DFT results

The etch step *HfF + HF(g) → *HfF-F + H (on 1 O), where F is shared with Hf (HF splitting its H-F bond; once the site has reacted with 1 HF) on bare amorphous HfO2 (1.19 nm² cell) was studied in r2SCAN+rVV10 (remark: one patch of a glass that a learned potential made), where its Hf-F distance at the transition state (a bond that the reaction forms) equals 2.41 Å, its F-H distance at the transition state (a bond that the reaction breaks) equals 1.16 Å and its lower bound on the transition state's imaginary frequency equals 475 cm-1.